Cs2GaReN4 in I-4 was studied in r2SCAN+rVV10, where its mass per unit volume equals 6.32 g/cc, its decomposition energy (negative if stable) equals 37 meV/atom and its E_coh per atom equals 4.51 eV per atom. Within r2SCAN+rVV10, a (100)-oriented surface of ordered Hg0.5Cd0.5OHF in P2_1, No. 4 (remark: about 1.2 eV less on a face of like energy) is found to have a depth of the valence band maximum below the vacuum level in semilocal DFT of 6.97 eV and an EA (semi-local DFT) of 5.48 eV. KSr3N6 in P4/nmm was studied in r2SCAN+rVV10, where its largest site-resolved magnetic moment equals 0.26 μB, its spontaneous magnetization equals 0.00 T and its magnitude of the spin polarization at the Fermi level equals 0.00 %. Within HSE06+D3, Sr15In2Sn15O32 in Amm2 is found to have a net magnetic moment μ of 0.00 μ_B/atom. Na2B5C2N3 in C2, No. 5 was studied in r2SCAN, where its bulk modulus B equals 114 GPa. Lu6ThPdGe2Si10 in Pm, No. 6 was studied in r2SCAN, where its mass per unit volume equals 7.95 g/cc, its decomposition energy (negative if stable) equals 51 meV/atom, its E_coh per atom equals 5.17 eV per atom and its electronic DOS g(EF) equals 0.47 per eV per atom. A neutral vacancy on the Cl sublattice in Rb4MgCl6 in R-3c, No. 167 was studied in r2SCAN+rVV10, where its neutral vacancy formation energy E_f for the highest-electronegativity element equals 4.93 eV and its change in net magnetic moment per vacancy equals 1 μB. A (31-2)-oriented surface of La2O2(CO3) in C2/c, No. 15 was studied in r2SCAN, where its surface energy per unit area equals 0.74 J/m². A (001)-oriented surface of Na2ThIr4Si4 in I4/mmm, No. 139 was studied in r2SCAN, where its surface energy per unit area equals 0.28 J/m². Within r2SCAN+rVV10, KPb5GaO12 in C2/m, No. 12 is found to have a volume of 15.1 Å^3/atom. A (001)-oriented surface of PbYO in P4/nmm, No. 129 was studied in r2SCAN (remark: on the Y side of (001), next to Y), where its H2 dissociation TS energy (r2SCAN) equals -0.02 eV and its r²SCAN co-adsorption energy of adjacent H2 fragments equals -1.52 eV. A (021)-oriented surface of epsilon-Cu3Sn in Pmmn, No. 59 was studied in r2SCAN+rVV10, where its surface energy per unit area equals 1.20 J/m². Within r2SCAN+rVV10, a neutral vacancy on the Ag sublattice in Na4Ag2MnCl8 in P4/nmm, No. 129 is found to have a change in net magnetic moment per vacancy of 0.00 μB. A (001)-oriented surface of Y2NiAg2 in I4/mmm, No. 139 (sites: 2) was studied in RPA, on RPBE's structures, where its RPA adsorption energy of CO equals -0.21 eV and its RPA relative adsorption energy Ead(H) − Ead(CO) equals 0.18 eV. Ge3TeSe2 in P3m1 was studied in G0W0 from r2SCAN (with r2SCAN's spin-orbit coupling added), where its computed direct QP gap (G₀W₀+SOC) equals 0.83 eV and its computed Eg,dir − Eg (G0W0+SOC) equals 0.20 eV. SrNi2B2C in I4/mmm, No. 139 was studied in r2SCAN, where its mass per unit volume equals 5.72 g/cc, its decomposition energy (negative if stable) equals 82 meV/atom, its E_coh per atom equals 5.46 eV per atom and its electronic DOS g(EF) equals 0.32 per eV per atom. Within r2SCAN+rVV10, Os4PoTe7 in R3, No. 146 is found to have an E_form of -0.09 eV per atom. Within DD-RSH-CAM, Be2P2O7 in Pnma, No. 62 is found to have a computed Eg^dir − Eg (DD-RSH-CAM) of 0.02 eV. Within r2SCAN, B2 FeCo is found to have a mass per unit volume of 8.34 g/cc, a decomposition energy (negative if stable) of -21 meV/atom, an E_coh per atom of 4.91 eV per atom and an electronic DOS g(EF) of 0.32 per eV per atom. Experimentally, it has a density of 8.23 g/cm³ (wairauite, calculated from X-ray cell). Within r2SCAN, CsCuHfS3 in P21/m is found to have a volume of 24.8 Å^3/atom. AgZnGaTe3 in C2221 was studied in r2SCAN+rVV10, where its net magnetic moment μ equals 0.00 μ_B/atom. GeAs2O7 in P2_1/c, No. 14 (atoms: as cut) was studied in G0W0 from r2SCAN, where its computed Eg^QP (G₀W₀) equals 5.99 eV. Within r2SCAN+rVV10, NiPS3 in C2/m is found to have a sliding energy barrier of 1.40 meV/Å^2 and an interlayer sliding barrier (at the harder gap if there are two) of 1.40 meV/Å^2. Within HSE06, Bi2Hg3OF10 in P1, No. 1 is found to have a computed band-gap energy of 4.28 eV. Ni11Pt2B12 in C2/m, No. 12 was studied in r2SCAN, where its E_form equals -0.22 eV per atom. Within r2SCAN+rVV10, Sb4Te3 in R-3m, No. 166 is found to have a volume of 32.2 Å^3/atom. Within r2SCAN, Sc3Mg2Mo6In4C6 in P-3c1, No. 165 is found to have an E_form of -0.29 eV per atom. Within r2SCAN, the (01-12) surface of HgCdO2 in R-3m is found to have a surface energy per unit area of 0.42 J/m². Within r2SCAN, a (10-11)-oriented surface of Hf2Ti in P-6m2, No. 187 (slab: large) is found to have a r²SCAN adsorption energy of Cl of -2.87 eV, a DFT-r2SCAN OH adsorption energy of -2.60 eV and a r2SCAN adsorption energy of Cl relative to that of OH of -0.28 eV. The (10-14) surface of LaWN3 in R3c was studied in r2SCAN, where its surface energy per unit area equals 1.54 J/m². ordered MgPtW1.5Mo0.5S8 in Cmm2, No. 35 was studied in r2SCAN+rVV10, where its mass per unit volume equals 4.15 g/cc, its decomposition energy (negative if stable) equals 279 meV/atom and its E_coh per atom equals 4.60 eV per atom. Within r2SCAN+rVV10, YIn3Se6 in R3, No. 146 is found to have a hydrogenic donor binding energy of 3.6 meV, a donor Bohr radius of 93.9 angstrom and an ε_static (point-charge screening) of 21.6.